PBE predicts that TaTiC2 (R-3m) (on the lattice of WTiC2) has a mean NN distance of 2.167 Å and an average nearest-neighbor distance at the 6-coordinate Ta site of 2.191 Å.